SnGe₂SiO₈ (space group Cmmm, #65), -0.5% uniaxial strain along [100]
functional: HSE06@PBE
calculated direct band gap: 3.691 eV

Na₂Li₂OS (space group R3m, #160)
functional: HSE06@PBE
calculated direct band gap: 3.350 eV